Simulation summary

r²SCANh gives InGaAl8Bi2Sb8 (space group P3m1) a calculated lowest direct bandgap of 0.56 eV, a ρ_calc of 4.91 g/cm³ and a formation energy with respect to competing phases of 19 meV atom⁻¹.

PBEsol, with the gap widened to HSE06's gives KPrCdZnS4 (space group P3m1) (carriers: electrons) (remark: 4f levels left out) an electronic part of the relative permittivity after widening the bandgap to that of HSE06 of 4.9 and a static relative permittivity εr with the bandgap opened to match HSE06 of 12.6.

r²SCAN+U predicts that orthorhombic Cu3O2 (space group Cmmm) has a shear modulus of 12 GPa and an E-modulus of 34 GPa.

phonons at Γ and the response to a field (r²SCAN) predicts that YAgTe2 (space group P3m1) (temperature: 900, bands: hse06, carriers: holes, doping: 19) has a static dielectric constant εs (AMSET input) of 15.3 and an effective polar phonon frequency in energy units of 21 meV.